Computed values

| Compound | Symmetry | Case | Functional | Remark | Result |
|---|---|---|---|---|---|
| Cs2AgGaCl6 | P-3m1 | under uniaxial strain of +1.6% in the [0001] direction | SCAN | - | mean electron mass 0.79 electron masses |
| manganese gallium sulfide | - | two-dimensional (2D) nanosheet, +0.75% equibiaxial in-plane strain | DFT (PBE) | - | density of states within about 0.2 eV of the Fermi level 0.279 states/eV per atom; spin polarisation near the Fermi level 17.13 %; largest spin moment on one atom 3.898 μB; energy relative to the unstrained cell 0.476 meV/atom; mean in-plane stress, positive in tension 0.957 N/m |
| NiCu | P4/mmm | constrained to the AuCu lattice | DFT (PBE) | - | net moment 0.20 μB per atom |
| ordered In0.5Al0.125Ga0.375P0.75As0.25 | Pm | - | DFT (PBE) | - | volume 24.3 Å³ per atom |
| gallium mononitride | - | +3% equibiaxial strain in (0001) | PET-OMAD-S (machine-learned potential) | - | energy relative to the unstrained cell 24.48 meV/atom; mean in-plane stress, positive in tension 10.86 GPa |
| MnPt2CoB2 | Cm | +2.4% equibiaxial strain in (001) | DFT (PBEsol) | - | net moment 0.68 μB per atom |
| Bi2FeAlO6 | P4/mmm | under an applied pressure of 3 GPa | DFT (PBEsol) | doubtful | net moment 0.23 μB per atom |
| ordered Ba0.5Sr0.5MnO3 | P-6m2 | - | r2SCAN meta-GGA | not the ground state | net moment 0.60 μB per atom |
| titanium(III) nitride | - | +1% uniaxial deformation along [110], cell otherwise fixed | PET-OMAD-S (machine-learned potential) | without LO-TO splitting | top optical phonon 536 cm⁻¹ |
| ScGe2SbTe5 | P3m1 | under uniaxial strain of +1% in the [11-20] direction | PBE+D2 | - | mean electron mass 0.41 electron masses |
| VGa3 | Pm-3n | - | DFT (PBE) | not the ground state | net moment 0.34 μB per atom |
| PbFCl-type calcium hydride bromide | - | - | revPBE+D3(BJ) | doubtful: it relaxed to a cell whose proportions differ from the given one's by over 8% | lowest optical phonon at the zone centre (negative if imaginary) 102.8 cm⁻¹ |
| ordered In0.75Sc0.25N | Pc | constrained to the In3AlN4 lattice | DFT (PBE) | - | mean electron mass 0.19 electron masses |
| NbMo3C2N2 | Pmm2 | - | DFT (PBEsol) | - | density of states within about 0.2 eV of the Fermi level 0.217 states/eV per atom |
| ordered In0.5AlGa0.5O3 | R3 | - | PBE+D3 | - | mean electron mass 0.30 electron masses |
| TaW2HfSe8 | P-6m2 | - | PBE+D3(BJ) | - | energy of formation -0.73 eV per atom |